Computed values

InAsO4 (Pnma) was studied in DFT (r2SCAN), where its elastic shear modulus equals 44.4 GPa, its Young's modulus (Y) equals 114 GPa, its Poisson coefficient equals 0.28, its crystal density equals 5.25 g/cm³, its bulk modulus under hydrostatic loading equals 80.9 GPa and its universal elastic anisotropy index equals 0.47.
scheelite-type TcNaO4 was studied in DFT (r2SCAN), where its elastic shear modulus equals 15.9 GPa, its Young's modulus (Y) equals 41.0 GPa, its Poisson coefficient equals 0.29, its crystal density equals 3.74 g/cm³, its bulk modulus under hydrostatic loading equals 32.2 GPa and its universal elastic anisotropy index equals 0.11.